Simulation summary

PBEsol+U run on orthorhombic O4 Sn1 Ti1(100) [Pmn21], 4.6 Å thick film (remark: doubtful: it includes the strain energy of another functional's geometry) finished: surface energy = 2.12 J/m2
LDA+U run on rhombohedral ordered InAl0.5Ga0.5ZnO4 [R3m] (remark: doubtful: the cell and its end members may not have kept one structure) finished: enthalpy of mixing ΔH_mix from the R3m end members InGaZnO4 and InAlZnO4 = 1.514 meV per atom